crystal  space group  system  expt.  theory  remark  result
tetragonal TaNi₂Si₂  I4/mmm  -  -  HSE06  -  elastic constant C33 345.4 GPa; elastic constant C44 101.4 GPa; Poisson's ratio (Hill average) 0.314; longitudinal speed of sound in a polycrystal 6.085 km/s; transverse speed of sound in a polycrystal 3.170 km/s; elastic Debye temperature 453.8 K
rhombohedral KNa₂YCl₆  R3  -  -  SOGGA11-X  -  calculated band gap 8.49 eV
C6N6O3  P63/m  at 2 GPa  -  HSE06+D3(BJ)  -  calculated smallest direct gap 3.496 eV
TiWS2Se2  P-3m1  at 6 GPa  -  r²SCAN+D3(BJ)+SOC  -  volume 17.7 Å³/atom
monoclinic CuGe₂Sb₂As  Cm  -  -  PBEsol  -  volume 25.3 Å³/atom
orthorhombic Mg₃SSe₂  Immm  -  -  PBEsol  -  calculated smallest direct gap 1.969 eV
tetragonal KMnS₂  I-4m2  -  -  PBEsol+SOC  not the ground state  net magnetic moment 1.00 μB/atom
Sc4Se3O4  Amm2  -  -  OFR2  -  volume 15.1 Å³/atom
CdMgSSe  P-4m2  -  -  r²SCAN+D4  -  calculated smallest direct gap 2.248 eV
tetragonal TiMoN  P4/mmm  -  -  r2SCAN  -  density 7.289 g/cm³; mean distance to the nearest neighbour 2.079 Å; lattice constant a 2.911 Å; lattice constant c 4.242 Å; mean distance from the Mo site to its 2 nearest neighbours 2.121 Å
trigonal WCuAl  P3₁12  -  -  HSE06  -  volume 14.4 Å³/atom
tetragonal CaC₄Se₄  I4₁/amd  -  -  PBEsol  -  calculated smallest direct gap 1.004 eV
rhombohedral NiO  R-3m  -0.75% [11-20] uniaxial strain  unstrained NiO (rhombohedral, R-3m): ordered moment 2 μB (for Ni, neutron diffraction)  WC+U  -  largest spin moment on one atom 1.728 μB
orthorhombic Sc₃IrGaAl₂Ge₂  Amm2  -  -  PET-OMat-S (machine-learned potential)  without LO-TO splitting  highest zone-center phonon frequency 357 cm-1
monoclinic In₃Al₂GaP₆  C2/m  -  -  HSE06  doubtful: the reference from which the result counts may be unsound  energy of mixing from InAlP2 and InGaP2 in the R-3m structure 1.499 meV/atom
cubic CoPtGe  F-43m  lattice parameters set to RhPtGe values  -  LDA  -  density of states within about 0.2 eV of the Fermi level 0.713 states/eV per atom; mean Fermi velocity 4.107 10⁵ m/s; largest spin moment on one atom 0.001 μB
cubic Ni₆BSn₂  Fm-3m  -  -  AM05  -  volume 11.8 Å³/atom
monoclinic Na₂CdGeSe₂S₂  C2  -  -  LDA  doubtful: it includes the strain energy of another functional's geometry  energy of mixing from Na2CdGeSe4 and Na2CdGeS4 in the I-42m structure 4.067 meV/atom
TaW2S2Se4  P3m1  -  -  HISS+SOC  -  density of states within about 0.2 eV of the Fermi level 0.325 states/eV per atom
K4HClBr2  P2/m  -  -  SevenNet-0 (machine-learned potential)  -  volume 33.4 Å³/atom
trigonal ScCu₂AlO₄  P-3m1  -  -  PBEsol  -  lowest optical phonon at the zone centre (negative if imaginary) 60.04 cm⁻¹; mean electronic relative permittivity 5.958; lattice thermal conductivity across the c axis at 300 K 11.28 W/(m K); long-wavelength refractive index (mean over directions) 2.441; birefringence (extraordinary less ordinary index) -0.253
trigonal MgGeN₂  P3m1  -  -  r2SCAN  -  shear modulus (Hill average) 79.38 GPa; Young's modulus (Hill average) 201.5 GPa; elastic constant C11 271.2 GPa; elastic constant C12 100.2 GPa; elastic constant C13 68.62 GPa
Ba2PbSnO6  C2/m  -  -  r2SCAN  -  mean electron effective mass 0.34 m_e
MgTiIrZn  F-43m  -  -  rVV10  -  density of states within about 0.2 eV of the Fermi level 0.794 states/eV per atom; mean Fermi velocity 3.082 10⁵ m/s
Sc2AlN3  Immm  -1% uniaxial strain along [001]  -  PBEsol  -  lowest optical phonon at the zone centre (negative if imaginary) 99.29 cm⁻¹
YAgSeS  P3m1  -  -  PBEsol  -  volume 23.7 Å³/atom
monoclinic Pd₄Ni  C2/m  -  -  PBEsol  -  volume 13.9 Å³/atom
rhombohedral Pb₃SnS₄  R-3m  8 GPa  -  r2SCAN  -  volume 23.4 Å³/atom
cubic CaHe₂SnF₆  Fm-3m  -  -  r2SCAN  -  density 3.109 g/cm³; mean distance to the nearest neighbour 2.200 Å; lattice constant a 8.434 Å; mean distance from the Sn site to its 6 nearest neighbours 1.969 Å
trigonal Ru₂TaNbN₄  P3m1  -  -  r2SCAN  -  density 8.819 g/cm³; mean distance to the nearest neighbour 1.950 Å; lattice constant a 3.222 Å; lattice constant c 11.14 Å; mean distance from the Ru site to its 4 nearest neighbours 1.978 Å
Ba5RaAs3I3  Cm  -  -  N12-SX  -  calculated band gap 1.95 eV
rhombohedral CsAcSe₂  R-3m  -  -  r2SCAN  -  mean electronic relative permittivity 4.451; long-wavelength refractive index (mean over directions) 2.110; birefringence (extraordinary less ordinary index) -0.168